According to PBE, Ge3Si2 (#160) (biaxial ε∥ = -1.6%, (0001) plane) has a volume per atom of 21.7 A^3/atom.
According to PBE+U, NaIn2CrF6 (Fm-3m) has a volume per atom of 15.8 A^3/atom.
According to PBE, MnVO3 (#148) (at a pressure of 6 GPa) has a maximum site-projected spin moment of 3.967 μ_B.
At the MACE-MPA-0 (machine-learned potential) level, BaSrRu2O6 (#38) (biaxial ε∥ = -1.5%, (100) plane) shows a strain energy of 4.429 meV per atom and a ⟨σ∥⟩ (tension positive) of -3.600 GPa.